DFT results

LAK on r2SCAN geometries run on amorphous gallium zinc oxide with an atomic Ga:Zn ratio of 2:1, O atom (bonded to 1 Ga and 2 Zn; 3.15 Å from the defect) at an O vacancy with one H 2.3 Å away (charge -1; as H on metal; the missing O was bonded to 2 Ga and 1 Zn; the metals nearest to the vacant site are Zn at 1.2 Å, Ga at 1.7 Å, Ga at 2.5 Å, Ga at 3.0 Å and Ga at 3.1 Å) (remark: such values missed their lab check; a learned potential made the glass; metals trap two of the electrons) finished: quadrupole coupling C_Q of ¹⁷O = 4.87 MHz
r2SCAN run on amorphous phase of In-Ga-Zn-O with 2:1:2 cation stoichiometry, O atom (bonded to 2 In and 2 Zn; 3.03 Å from the defect) at an O vacancy with one H 3.2 Å away (charge -1; as H on metal; the missing O was bonded to 1 In, 1 Ga and 2 Zn; the metals nearest to the vacant site are Ga at 1.5 Å, In at 1.9 Å, Zn at 2.2 Å, In at 3.0 Å and In at 3.6 Å) (remark: such values missed their lab check; a learned potential made the glass; metals trap two of the electrons, and in HSE06 such forms are almost never as stable as charge +1) finished: quadrupole coupling C_Q of ¹⁷O = -2.41 MHz, field-gradient asymmetry η = 0.53
HSE06 on r2SCAN geometries run on amorphous Ga-Zn oxide (Ga:Zn = 5:1), O atom (bonded to 3 Ga at 1.89 to 1.94 Å) (the lower in coupling of 2 such), defect-free, quenched sample 6 (remark: such values missed their lab check; a learned potential made the glass) finished: quadrupole coupling C_Q of ¹⁷O = 4.66 MHz
HSE06 on r2SCAN geometries run on amorphous gallium zinc oxide with an atomic Ga:Zn ratio of 1:2, O atom (bonded to 4 Zn; 3.19 Å from the defect) at an O vacancy (charge 0; the missing O was bonded to 1 Ga and 2 Zn; nearest metals Zn at 1.3 Å, Ga at 1.6 Å, Zn at 2.2 Å, Zn at 3.4 Å and Ga at 3.4 Å) (remark: such values missed their lab check; a learned potential made the glass) finished: quadrupole coupling C_Q of ¹⁷O = 2.08 MHz